First-principles data

| formula | symmetry | system | theory | remark | result |
|---|---|---|---|---|---|
| RbAsS3 | Immm | - | PET-MAD-S 1.6 (machine-learned potential) | - | compression modulus 12 GPa |
| scheelite-type BaMoO$_{4}$ | No. 88 | under uniaxial strain of +1.5% in the [100] direction | HSE06 hybrid DFT | doubtful | CBM effective mass 2.15 m₀ |
| BiBr$_{3}$ | No. 148 | - | rVV10 | - | compression modulus 13 GPa |
| HfZr3O8 | P1 | - | DFT (PBEsol) | - | calculated minimum direct band gap 4.048 eV |
| C$_{28}$H$_{14}$I$_{2}$N$_{4}$ | No. 2 | - | rev-vdW-DF2 | doubtful: the gap is so narrow that the bands may be crossed or inverted | calculated E$_{g}$ 0.08 eV |
| Tl$_{2}$SnH$_{5}$F | No. 107 | - | optPBE-vdW | - | volume per atom 17.2 A^3/atom |
| WAu$_{7}$ | No. 225 | - | r2SCAN meta-GGA | - | compression modulus 174 GPa |
| In$_{9}$SnBi$_{2}$ | No. 123 | +0.5% equibiaxial strain in (001) | r2SCAN meta-GGA | - | volume per atom 28.0 A^3/atom |